Simulation summary

[DFT-r2SCAN] underdense amorphous InGaZnO4 of density 5.53 g/cm³, O atom (of a hydroxyl; neighbours Zn at 2.05 Å (which has 4 O), In at 2.12 Å (5 O); H at 0.967 Å; 0.97 Å from the defect) at interstitial H (charge +1; as a hydroxyl; nearest metals In at 2.5 Å, Zn at 2.6 Å, Zn at 2.8 Å, Ga at 2.9 Å and Zn at 3.2 Å) (remark: such values missed their lab check; a learned potential made the glass): ¹⁷O quadrupolar coupling constant C_Q = -6.29 MHz, electric-field-gradient (EFG) asymmetry η = 0.54
[transition-state theory on r2SCAN+rVV10] amorphous SiO2 with 4.1 OH per nm², reaction C3H9Si* + H2 → C3H10Si + H* at a full inhibitor layer of (diethylamino)trimethylsilane (bound by SiMe3(NEt2) + H* → SiC3H9* + C4H11N; 2.8 per nm²), 1.45 nm² cell, gas at 10 Pa (remark: this method missed its lab check on layers' densities and losses; one patch of a glass that a learned potential made; the slab has a lower form): Arrhenius Ea of the reaction from the adsorbed state at 250 °C = 2.45 eV, log10 of the first-order pre-exponential factor for reaction of the adsorbed species in s⁻¹ at 250 °C = 9.0, log k (base 10, k in s⁻¹) for the surface reaction from the adsorbed state at 250 °C = -14.6, decadic logarithm of the reverse reaction rate constant, k in s⁻¹, at 250 °C = -3.0, log10 of the reaction probability per surface collision at 250 °C = -26.3
[spin-polarized r2SCAN+rVV10 on geometries relaxed without spin] shorted SrRuO3(001)/PbTiO3(001)/SrRuO3(001) MFM stack (tetragonal P4mm ferroelectric, SrO electrode termination), 17 cation planes thick, ending in TiO2, cubic perovskite SrRuO3 strained to fit the film, abrupt single-domain model (remark: the same calculation in r2SCAN+rVV10 missed its lab check; sensitive to spin; carriers spilled into the film in r2SCAN+rVV10, so barriers and fields reflect a pinned band edge, not the interface; includes any change in the interface's bonding): change in electron Schottky barrier height on polarization reversal (P away from minus toward the electrode) = 1.29 eV
[r2SCAN+rVV10//rev-vdW-DF2] the reaction TaF2* + H* → TaF* + HF* on Si-terminated TaSi2(10-12) (remark: the same calculation in rev-vdW-DF2 missed its lab check; the saddle is only one stage's, and another may be higher; DFT didn't follow the whole path): activation energy relative to the separately adsorbed reactants = 1.63 eV
[r2SCAN-D4//ωB97X-D3(BJ)] unimolecular decomposition of MgH(NH2)(g) to Mg(NH2)(g) and H(g) (remark: not checked against measurements): ΔE_diss(0 K) = 2.85 eV
[RPBE-D3//r2SCAN+rVV10] hexafluorobutadiene adsorbed on hydroxylated α-Al2O3(0001), with 15.3 bridging OH per nm², coverage 0.73 per nm², intact (remark: not checked against measurements): Ead (negative values indicate attraction to the surface) = -0.52 eV
[RPBE ΔSCF on r2SCAN+rVV10 geometries] bare NiAl(110), Cl atom (in Cl4W; bonded to W, and to Al of the surface; one of 4 alike) of reacted WCl6 (split into Cl4W (on Al and Ni) and 2 × Cl (on Al and Ni)), coverage 1.08 per nm² (remark: not checked against measurements; other products may be lower): ΔEB(Cl 2p3/2) relative to W-bonded Cl in WCl6 gas with the surface's pre-adsorption work function added = -2.10 eV
[B2GP-PLYP-D3(BJ)//ωB97X-D3(BJ)] gas-phase dissociative ionization e⁻ + C3H8 → iPr + H⁺ + 2 e⁻, parent molecule: propane (remark: this method's mean absolute error is over its lab check's limit): 0 K thermochemical threshold energy = 17.64 eV
[ωB97X-D3(BJ)] the reactant complex of the gas-phase reaction HfCp2Cl2 + Si(O)(OSiH3)2 → Hf(OSi(OSiH3)2(cyclo[CHCHCHCHCH]))CpCl2, singlet; second reactant: a molecular model of a silanone, which is an Si=O; surface modeled: silica: ΔS with respect to the free reactants at 298 K and 1 bar = -191.6 J/(mol K), length of the additional Cl-Si bond between the two reactants = 2.35 Å, Mayer bond order (MBO) of the additional Cl–Si bond linking the reactants = 0.51, Hirshfeld charge of the first reactant fragment = 0.40 e
[PBE0-D3(BJ)/SMD//B3LYP-D4] the aqueous reaction H2O + H12N4O2Si4 (SMILES O[Si]1(O)N[SiH2]N[SiH2]N[SiH2]N1) → Si(OH)3(NHSiH2NHSiH2NHSiH2NH2), undissociated molecules at 1 mol/L in pure water, no explicit solvent (remark: checked against only a few measurements): reaction Gibbs energy ΔrG at 25 °C = -19.0 kJ/mol
[rev-vdW-DF2] CH3C(CH2)CH2/β-Mo2N(001) (mixed Mo/N termination): Bader net charge Q_ads = -0.55 e, change in work function due to adsorption of one adsorbate per 1.08 nm² = -0.29 eV, harmonic ν_max of the adsorbate = 3082 1/cm
[ωB97M-V//ωB97X-D3(BJ)] the gas-phase dissociation AlH(NEtMe2)⁺ → AlH⁺ + NEtMe2 (remark: not checked against measurements): 0 K dissociation energy = 2.73 eV